Computed values

When InCoF6 (R-3) is calculated with DFT-r2SCAN, the volume is 13 Å³ per atom.

We ran DFT-PBEsol on NaBBr4 (Cmcm) and found that its volume is 30 Å³ per atom.